{"compound": "the gas-phase dissociative electron attachment e⁻ + OsO3F2 → OsO3F + F⁻", "method": "ωB97M-V//ωB97X-D3(BJ)", "remark": "not checked against measurements", "thermodynamic threshold (T = 0 K) [eV]": -0.48}
{"compound": "gas-phase ligand-exchange reaction TaBr5 + SiH3N(CH3)2 → Ta(N(CH3)2)Br4 + SiH3Br", "method": "ωB97X-D3(BJ)", "ΔS_rxn at 298 K and 1 bar [J/(mol K)]": 1.7, "zero-point energy correction to the reaction enthalpy [kJ/mol]": 0.0}
{"compound": "nickel monosilicide", "space_group": "Pmmn", "system": "cell setting with a < b < c", "method": "PBEsol + Boltzmann transport with electron-phonon scattering", "remark": "the same calculation in r2SCAN missed its lab check on Hall coefficients for a constant mean free path", "295 K ordinary Hall coeff. (low field, B along a, − for electrons, + for holes) [×10⁻¹⁰ m³/C]": 1.26, "ordinary R_H at 295 K (H ∥ b, low-field limit, negative if electron-like) [×10⁻¹⁰ m³/C]": -1.77, "ordinary Hall coefficient R_0 in the low-field limit (T = 295 K, H ∥ c, negative for electrons) [×10⁻¹⁰ m³/C]": 1.36, "low-field ordinary Hall constant at 295 K, averaged over field directions (positive if hole-like) [×10⁻¹⁰ m³/C]": 0.281, "lattice-scattering-limited Hall mobility at 295 K based on averages over directions [cm2/V·s]": 3.1}
{"compound": "chlorine impurity at the Σ5 (310)[001] symmetric tilt boundary in fcc copper", "system": "substitutional solute on the Cu site, 4.95 atoms nm⁻²", "method": "LAK + Landauer transport", "remark": "the same calculation in r2SCAN missed its lab check on pure metals' clean boundaries; the solute changed the boundary's structure", "excess specific resistance relative to the clean boundary [fΩ m²]": 0.774, "RA product [fΩ m²]": 0.931, "⟨R⟩, average electron reflection probability [%]": 51.5, "Landauer conductance per unit area [×10¹⁵ S/m²]": 0.5532}